- tetragonal Au2ZnSnS4 (space group I-42m), same cell size and shape as Ag2ZnSnS4: N12-SX calculated Eg (direct) 0.362 eV